Calculations on In2Ga2AlP5 [R3m] with MS2 yield an average electron effective mass of 0.13 m₀.

Calculations on PbZnSSe [P63mc] with GLLB-SC yield an average electron effective mass of 1.20 m₀.

With optB88-vdW, we obtain for GeSi4C5 [I-4m2] (remark: doubtful) an average electron effective mass of 0.30 m₀.

Calculations on YSeF [P4/nmm] with AM05 yield an average electron effective mass of 0.73 m₀.

Calculations on Ga3Al4As7 [R3m] with r2SCAN meta-GGA yield an average electron effective mass of 0.10 m₀.

Calculations on In5As2P3 [R3m] with r²SCAN+D3(BJ)-ATM yield an average electron effective mass of 0.04 m₀.

Calculations on In4BrCl3 [Cm] with r2SCAN meta-GGA yield an average electron effective mass of 0.29 m₀.

Calculations on KNaCdSe2 [I-4m2] with WC yield an average electron effective mass of 0.16 m₀.

Calculations on CuCNSe [P63mc] with DFT-LDA yield an average electron effective mass of 0.45 m₀.

With r2SCAN meta-GGA, we obtain for KNa2VO4 [I-42m] an average electron effective mass of 2.38 m₀.

Calculations on Ca2LaNbO6 [I4/m] with TASK (remark: doubtful) yield an average electron effective mass of 1.02 m₀.

Calculations on Si2Sb2Te3Se3 [P1] with r2SCAN meta-GGA yield an average electron effective mass of 0.17 m₀.